Simulation summary

[HSE06 on r²SCAN geometries] amorphous multicomponent oxide with In, Ga and Zn cations in a mole ratio of 3:1:1, O atom (bonded to 2 In and 2 Zn; to 2 In and 1 Zn without the defect; 3.25 Å from the defect) at an O vacancy holding one H (charge -1; as H on metal; the missing O was bonded to 2 In and 1 Zn; nearest metals In at 1.6 Å, In at 2.1 Å, In at 2.2 Å, Zn at 2.6 Å and Zn at 3.1 Å) (remark: such values missed their lab check; a learned potential made the glass; it may ionize in a larger cell; metals trap two of the electrons, and in HSE06 such forms are almost never as stable as charge +1): ¹⁷O NMR quadrupolar coupling parameter C_Q = 2.23 MHz
[HSE06 hybrid DFT] Mo on W's site in free-standing monolayer 2H-WS2 (remark: a lower bound, as the guest's own compounds aren't counted; not checked against measurements): formation energy of the neutral defect under W-rich conditions, with μ_Mo referenced to bcc Mo = -0.20 eV, formation energy of the neutral defect under S-rich conditions, with μ_Mo referenced to bcc Mo = -2.95 eV
[r²SCAN on HSE06 geometries] β-N4Si3, As substitutional on N, defect charge -3, S = 1/2, N position (3 × Si, d_avg = 1.74 Å), ~C1 point symmetry (remark: this charge is never the stable one): integrated spin density summed over all As sites = 0.24 electrons, integrated spin density summed over all N sites = 0.27 electrons, integrated spin density summed over all Si sites = 0.50 electrons
[HSE06 on r²SCAN geometries] amorphous multicomponent oxide with In, Ga and Zn cations in a mole ratio of 2:1:1, O atom (bonded to 2 In and 1 Ga; 1.73 Å from the defect) at interstitial H (charge +1; as a hydroxyl; nearest metals Zn at 2.5 Å, In at 2.5 Å, In at 2.6 Å, Ga at 2.7 Å and In at 3.1 Å) (remark: such values missed their lab check; a learned potential made the glass): ¹⁷O NMR quadrupolar coupling parameter C_Q = 4.70 MHz
[transition-state theory on rev-vdW-DF2//r²SCAN+rVV10] disordered RuO2 on Ru(0001) with an OH density of 3.8 nm⁻² (ruthenium native-oxide model), bis(ethylcyclopentadienyl)ruthenium adsorbed on a full inhibitor layer of (dimethylamino)trimethylsilane (bound by SiMe3(NMe2) + H* → SiC3H9* + C2H7N; 2.5 per nm²), 1.57 nm² surface unit cell, gas-phase pressure of 10 Pa (remark: not checked against measurements; its electronic state is in doubt; one patch of a glass that a learned potential made; with estimated vibrations): log10 of the equilibrium site occupancy (fraction of sites) by the intact molecule at 250 °C, neglecting reactions = -9.2
[ωB97M-V//ωB97X-D3(BJ)] gaseous SeI2, name: selenium diiodide: Se(4p) character of the hole left by vertical ionisation = 58 %, I(5p) character of the hole left by vertical ionisation = 41 %, hole-orbital RMS radius (vertical ionisation) = 2.1 Å
[r²SCAN+rVV10] ferroelectric o-phase (Pca21) Hf0.5Zr0.5O2 (001) layer between two grounded Ti-terminated TiN (111) contacts, 8 cation planes thick, ordered alloy, rock-salt TiN strained to fit the film, abrupt single-domain model, polarization counted from cubic fluorite, with 1/2 O removed for each outermost cation at its top interface, polarized away from the top interface (remark: the same calculation in HSE06 missed its lab check; the film became distorted at an interface): n-type SBH (polarization away from the interface) = 1.04 eV, conduction-band offset from the electrode Fermi level (P toward the interface) = 0.52 eV, hole injection barrier at the electrode from which the polarization points away = 3.54 eV, hole injection barrier at the electrode to which the polarization points = 4.06 eV
[CCSD(T)//ωB97X-D3(BJ)] the gas-phase dissociative electron attachment e⁻ + BBr3(CO) → BBr2(CO) + Br⁻ (remark: not checked against measurements): thermodynamic threshold (T = 0 K) = -0.47 eV
[PBE0-D3(BJ)//ωB97X-D3(BJ)] electron-induced breakup of a free C2H5Br molecule into structurally rearranged CH2BrCH2⁺, a neutral hydrogen atom and 2 outgoing electrons, parent molecule: bromoethane: thermodynamic threshold (T = 0 K) = 11.72 eV
[rev-vdW-DF2 with HSE06 band edges] wurtzite AlN [P63mc], As on Al's site, with the pure elements as reservoirs (remark: not checked against measurements): formation energy (EF = Eg/2) = 5.74 eV, energetically most favorable charge state, Fermi level halfway between VBM and CBM = 2 e
[scalar-relativistic r²SCAN] an isolated pair of neutral Co atoms, lowest electronic state found: energy of the next electron configuration found above the lowest at 0.7 Å separation = 0.47 eV, energy of the next electron configuration found above the lowest at 0.8 Å separation = 0.36 eV, energy of the next electron configuration found above the lowest at 0.9 Å separation = 0.12 eV, energy of the next electron configuration found above the lowest at 1 Å separation = 0.19 eV, energy of the next electron configuration found above the lowest at 1.1 Å separation = 0.40 eV, energy of the next electron configuration found above the lowest at 1.2 Å separation = 0.10 eV
[PBE0-D3(BJ)//ωB97X-D3(BJ)] gas-phase dissociative electron attachment e⁻ + Ni(EtCp)2 → Ni(EtCp) + EtCp⁻ (remark: not checked against measurements): thermodynamic threshold (T = 0 K) = 1.91 eV
[rev-vdW-DF2//r²SCAN+rVV10] otherwise hydrogen-terminated diamond(111), reaction H(g) + CH3* → CH2* + H2(g) (abstraction by a radical) at a surface C atom, H adsorbed on a neighbouring C atom, 0.88 nm² slab cell (remark: r2SCAN+rVV10 missed its lab check on barriers): energy barrier measured from the adsorbed state = 0.27 eV, transition-state energy relative to the separated reactants = 0.14 eV, reverse activation energy from the adsorbed products = 0.53 eV, overall energy barrier including desorption (largest rise from any state to a later one) = 0.27 eV
[ωB97M-V//PBE0-D3(BJ)] gas-phase reaction Mg(OiPr)2 → Mg(OH)(OiPr) + propene (remark: not checked against measurements): single-step barrier height in enthalpy at 298 K = 259.0 kJ mol⁻¹, activation Gibbs energy ΔG‡ at 298 K and 1 bar for a single step = 259 kJ mol⁻¹, activation Gibbs energy ΔG‡ at 500 K and 1 bar for a single step = 259 kJ mol⁻¹, activation Gibbs energy ΔG‡ at 700 K and 1 bar for a single step = 258 kJ mol⁻¹
[PBE0-D3(BJ)//ωB97X-D3(BJ)] gas-phase dissociative electron attachment e⁻ + GaMe3(NHMe2) → GaMe2(NHMe2) + CH3⁻ (remark: not checked against measurements): thermodynamic threshold (T = 0 K) = 3.32 eV
[PBEsol + Landauer transport] CsCl-type NiAl(110) / L12 Al3Sc(111) junction, bottom-up sequence, lattice matching 10:4 (surface cells), largest strain 0.6%, in-plane rotation of close-packed rows 6° per successive crystal (remark: the same calculation in r2SCAN missed its lab check on sharp joins of pure metals; an idealized interface): RA = 1.84 fΩ m², average reflection probability for electrons incident from the lower NiAl = 70.1 %, mean electron reflection probability, upper Al3Sc side = 43.3 %, Landauer conductance per unit cross-sectional area = 0.3090 ×10¹⁵ S/m²
[r²SCAN+rVV10] amorphous Al2O3 surface at a coverage of 7.2 F atoms per nm², C atom (bonded to O and 2 C; one of 2 alike) of intact adsorbed acetylacetone (enol), surface coverage 0.90 nm⁻² (remark: one small patch, and a learned potential made the glass; the surface is metastable, as it has a lower form): carbon–oxygen bond length = 1.28 Å, smallest bonded C–C distance = 1.40 Å, longest C-C bond distance = 1.49 Å, vertical distance above the highest heavy atom of the adsorbate-free surface = 0.8 Å
[B2GP-PLYP-D3(BJ)//ωB97X-D3(BJ)] gas-phase electron-impact dissociative ionization e + WFCl5 → WFCl4⁺ + Cl + 2e (remark: not checked against measurements): thermodynamic threshold (T = 0 K) = 10.86 eV
[transition-state theory on r²SCAN+rVV10] amorphous SiO2 with 4.1 OH per nm², reaction O-H* + MoO2Br2 → O-MoO2Br* + HBr, 1.45 nm² cell, gas at 10 Pa (remark: this method missed its lab check on sticking probabilities; one patch of a glass that a learned potential made; the slab has a lower form): log10(r_net / s⁻¹) per site at 150 °C, competing reactions neglected = -0.3, log10(r_net / s⁻¹) per site at 250 °C, competing reactions neglected = -0.5, log10(r_net / s⁻¹) per site at 350 °C, competing reactions neglected = -0.6, log10(r_net / s⁻¹) per site at 450 °C, competing reactions neglected = -0.7
[binary-encounter-Bethe (BEB) theory on Hartree-Fock orbitals with an ωB97M-V threshold] gaseous NCl2Br, name: bromodichloroamine (remark: not checked against measurements): electron-impact ionisation rate coefficient for Maxwellian electrons at kT = 2 eV = 2.3e-16 m³/s, electron-impact ionisation rate coefficient for Maxwellian electrons at kT = 3 eV = 2.1e-15 m³/s, electron-impact ionisation rate coefficient for Maxwellian electrons at kT = 5 eV = 1.5e-14 m³/s, electron-impact ionisation rate coefficient for Maxwellian electrons at kT = 10 eV = 7.9e-14 m³/s
[rev-vdW-DF2//r²SCAN+rVV10] Si0.5Ge0.5(100)-(2×1):F (one F per dimer atom), etch step (*Si)2SiF2 → the surface without it + SiF2(g) (SiF2 leaving; once the site has reacted with 1 F2), initial d(Si–F) = 1.59 and 1.59 Å, d(Si–Si) = 2.34 and 2.34 Å at the reacting Si, 2.34 Å bond cleaved, 1.22 nm² supercell (remark: r2SCAN+rVV10 missed its lab check on desorption; one random arrangement of the alloy): ΔE for the reaction giving separated products = 2.64 eV
[PBE0-D3(BJ)//ωB97X-D3(BJ)] gas-phase ion-pair formation e⁻ + Ag(allyl) → Ag⁺ + allyl⁻ + e⁻ (remark: not checked against measurements): thermodynamic threshold (T = 0 K) = 8.37 eV
[RPBE//rev-vdW-DF2] reaction IrF6(g) + 5/2 SiH3Cl(g) → IrSi(s) + 3/2 SiF4(g) + 5/2 H2(g) + 5/2 HCl(g) (remark: this method missed its lab check, putting depositions too far uphill): electronic energy of reaction = -12.54 eV, reaction Gibbs energy at 200 °C with all gaseous species at partial pressures of 1 bar = -14.17 eV, reaction Gibbs energy at 300 °C with all gaseous species at partial pressures of 1 bar = -14.49 eV, reaction Gibbs energy at 400 °C with all gaseous species at partial pressures of 1 bar = -14.81 eV
[HSE06 hybrid DFT] o-HfO2 [Pca2_1], complex formed by a vacancy on the O sublattice and a Si substitutional on Hf, lowest formation energy configuration for each q (remark: the supercell may bias an open shell's anisotropy; not checked against measurements): lowest principal value of the force dipole tensor at defect charge q = +1, Fermi level at the top of the valence band (positive when it dilates the crystal) = -23.8 eV, intermediate principal value of the elastic dipole tensor (positive = expansive) for charge state +1, Fermi level at the VBM = -14.2 eV, largest principal value of the elastic dipole tensor in charge state +1 with the Fermi level at the VBM (positive for lattice expansion) = -2.2 eV